DFT results

Within r2SCAN+rVV10, cubic double perovskite Sr₂AlNbO₆ is found to have a shear modulus of 120 GPa and a Young's modulus of 297 GPa.
Cu₅FeO₈ (space group F-43m) was studied in r2SCAN+U, where its shear modulus equals 62 GPa and its Young's modulus equals 166 GPa.
Within r2SCAN+rVV10, LiSb₂Te₄ (space group R-3m) is found to have a shear modulus of 16 GPa and a Young's modulus of 42 GPa.
Within r²SCAN, Y₃VO₆ (space group Cmc2₁) is found to have a shear modulus of 63 GPa and a Young's modulus of 165 GPa.
Y₄GeSi₃ (space group Pmm2) was studied in r²SCAN, where its shear modulus equals 68 GPa and its Young's modulus equals 164 GPa.
Within r²SCAN, Lu2W3O12 (space group Pbcn) is found to have a shear modulus of 20 GPa and a Young's modulus of 51 GPa.
Within r²SCAN, Zr₄Rh₂N (space group Fd-3m) is found to have a shear modulus of 66 GPa and a Young's modulus of 176 GPa.
Within r²SCAN, Nd5Pd2O12 (space group C2/m) is found to have a shear modulus of 59 GPa and a Young's modulus of 157 GPa.
CuBe2GaTe4 (space group I-4) was studied in r²SCAN, where its shear modulus equals 35 GPa and its Young's modulus equals 87 GPa.
BaCrN2 (space group P4/nmm) was studied in r²SCAN, where its shear modulus equals 44 GPa and its Young's modulus equals 118 GPa.
Within r2SCAN+D4, HgP₄ (space group P-3m1) is found to have a shear modulus of 20 GPa and a Young's modulus of 50 GPa.
Within GGA-PBEsol, ErNiGa₄ (space group Cmcm) is found to have a shear modulus of 52 GPa and a Young's modulus of 133 GPa.
Th₂NiC₂ (space group I4/mmm) was studied in r2SCAN+rVV10, where its shear modulus equals 56 GPa and its Young's modulus equals 148 GPa.
alpha-Mg₂GeO₄ was studied in r2SCAN+U, where its shear modulus equals 74 GPa and its Young's modulus equals 186 GPa. Experiment gives Mg2GeO4 (Pnma) a shear modulus of 72 GPa (olivine, single crystal, 298 K, isotropic average).
ScZr₂Bi (space group Cmcm) was studied in r²SCAN, where its shear modulus equals 37 GPa and its Young's modulus equals 97 GPa.
Within r²SCAN, Sr₂YAg₅S₆ (space group C2/m) is found to have a shear modulus of 21 GPa and a Young's modulus of 56 GPa.
Within r2SCAN+rVV10, BiSc₃Te₂ (space group R-3m) is found to have a shear modulus of 39 GPa and a Young's modulus of 99 GPa.
Mg₂CdZnSe₄ (space group I-4) was studied in r²SCAN, where its shear modulus equals 19 GPa and its Young's modulus equals 51 GPa.
Within r2SCAN+rVV10, CsLa3Te4 (space group P63/mmc) is found to have a shear modulus of 18 GPa and a Young's modulus of 47 GPa.
Within r²SCAN, Na₂Zn₃Al (space group R-3m) is found to have a shear modulus of 27 GPa and a Young's modulus of 68 GPa.
Within r2SCAN+rVV10, CoAsS (space group P2₁3) is found to have a shear modulus of 123 GPa and a Young's modulus of 290 GPa.
Within r²SCAN, HoScOs (space group P-62m) is found to have a shear modulus of 39 GPa and a Young's modulus of 106 GPa.
Within r2SCAN+rVV10, CdSiSb2 (space group I-42d) is found to have a shear modulus of 26 GPa and a Young's modulus of 67 GPa.
Within r²SCAN, CsAlF₄ (space group P-62m) is found to have a shear modulus of 24 GPa and a Young's modulus of 60 GPa.